{"formula": "gas-phase insertion WH2Cp2 + SiCl2 → WH(SiHCl2)Cp2", "xc": "PBE0-D3(BJ)//ωB97X-D3(BJ)", "remark": "the same calculation in ωB97M-V missed its lab check on transition metals' reaction enthalpies", "reaction enthalpy at 298 K [kJ/mol]": -223.4}
{"formula": "O–Ru pair (neutral atoms, isolated)", "case": "lowest state identified, spin-unrestricted SCF", "xc": "scalar-relativistic r²SCAN", "net number of unpaired spins (0.45 Å apart)": 2, "net number of unpaired spins (0.5 Å apart)": 2, "net number of unpaired spins (0.6 Å apart)": 2, "net number of unpaired spins (0.7 Å apart)": 0.00, "net number of unpaired spins (0.8 Å apart)": 0.00, "net number of unpaired spins (0.9 Å apart)": 0.00}
{"formula": "gas-phase dissociative electron attachment e⁻ + tBu-dad → (CH3)3CNCHCHNC(CH2)(CH3)2⁻ (rearranged) + H", "case": "parent molecule: 1,4-di-tert-butyl-1,4-diazabutadiene", "xc": "ωB97M-V//ωB97X-D3(BJ)", "remark": "not checked against measurements", "thermochemical threshold energy at 0 K [eV]": 2.48}
{"formula": "ordered Hf₀.₅Zr₀.₅O₂", "sg": "Pc", "case": "Co substituting for Hf, total spin moment of 4 μB in the -1 charge state and 3 μB in the -2 charge state", "xc": "HSE06", "remark": "a real capture probably passes through an excited state; such barriers missed their lab check, and real ones can be far lower", "Marcus capture barrier (electron capture at charge -1) [eV]": 1.52}
{"formula": "bixbyite indium sesquioxide", "case": "B substituting for O", "xc": "HSE06 + a hydrogenic model with r²SCAN's band mass", "remark": "the host's gap may be too narrow", "transition level above valence band (+3/+2) [eV]": 2.38, "transition level below conduction band (+3/+2) [eV]": 0.23, "transition level above valence band (+2/+1) [eV]": 2.51, "transition level below conduction band (+2/+1) [eV]": 0.10, "transition level above valence band (+1/0) [eV]": 2.58, "transition level below conduction band (+1/0) [eV]": 0.03}
{"formula": "polar o-HfO₂ co-doped on the cation sublattice with Al (3.12%) and Ta (3.12%)", "case": "stress-free, one SQS (Hf₃₀AlTaO₆₄), homogeneous switching, polar layers become spacers and spacers become polar", "xc": "r2SCAN", "remark": "the same calculation in r2SCAN+rVV10 missed its lab check; real films switch at far lower fields", "intrinsic coercive field from the path's steepest slope (forward) [MV/cm]": 17.4, "intrinsic coercive field from the path's steepest slope (backward) [MV/cm]": 16.3}
{"formula": "gas-phase dissociative electron attachment e⁻ + pyrimidine → C4H3N2 (SMILES [c]1cncnc1) + H⁻", "xc": "r²SCAN-D4//ωB97X-D3(BJ)", "remark": "not checked against measurements", "thermochemical threshold energy at 0 K [eV]": 3.93}
{"formula": "gaseous MoFCl3⁻", "case": "anion of: trichlorofluoromolybdenum", "xc": "ωB97M-V//ωB97X-D3(BJ)", "ground-state spin multiplicity": 4}
{"formula": "Br–Bi pair (neutral atoms, isolated)", "case": "lowest electronic state found, relative to the separated-atom limit", "xc": "scalar-relativistic Hartree-Fock", "remark": "not checked against measurements", "interaction energy (0.35 Å apart) [eV]": 9955.5, "interaction energy (0.4 Å apart) [eV]": 6888.5, "interaction energy (0.45 Å apart) [eV]": 4858.2, "interaction energy (0.5 Å apart) [eV]": 3467.2, "interaction energy (0.6 Å apart) [eV]": 1886.9, "interaction energy (0.7 Å apart) [eV]": 1110.3}
{"formula": "α-cristobalite SiO₂(101) surface with 4.9 single silanol groups per nm²", "case": "intact adsorbed GaEt3, surface coverage 0.61 nm⁻²", "xc": "r²SCAN on r²SCAN+rVV10 geometries", "shift of the vacuum level by the adsorbate (relative to the adsorbate-free surface) [eV]": 0.02}
{"formula": "TiN (titanium(III) nitride)", "sg": "Fm-3m", "case": "[010] step on the (100) surface, no reconstruction, monolayer-high, from the (301) vicinal surface with 6.3 Å wide terraces", "xc": "RPBE on rescaled PBEsol geometries", "remark": "rough, as it depends on the slab's thickness; such dipoles came out smaller than the few measured ones", "step dipole moment per period (positive if it lowers the work function) [D]": -0.012}
{"formula": "amorphous InGaZnO4 (cooled at 270 K/ps)", "case": "Ga atom (neighbours O at 1.80, 1.84 and 1.85 Å; nearest metal Zn at 2.88 Å; 1.98 Å from the defect) with the most spin in its sphere at an O vacancy (charge +1; the missing O was bonded to 2 Ga and 1 Zn; nearest metals Ga at 1.8 Å, Ga at 2.0 Å, Zn at 2.5 Å, Zn at 3.1 Å and In at 3.3 Å)", "xc": "r2SCAN", "remark": "not checked against measurements; a learned potential made the glass; this method's Ga and In couplings were 30 to 70% too small in two measured radicals; the isotropic part lacks core polarization; this form is never the stable one in HSE06", "isotropic ⁶⁹Ga hyperfine coupling [MHz]": 910, "principal ⁶⁹Ga hyperfine value (smallest in size) [MHz]": 865, "principal ⁶⁹Ga hyperfine value (middle in size) [MHz]": 866, "principal ⁶⁹Ga hyperfine value (largest in size) [MHz]": 1000}